First-principles data

WReB (#46); DFT (PBEsol); ω$_{log}$: 19.1 meV; London magnetic penetration depth of the defect-free crystal: 39 nm; clean-limit coherence length: 83 nm; superconducting gap anisotropy on the Fermi surface: 36 %; electron–phonon coupling constant times mean square phonon energy: 492 meV²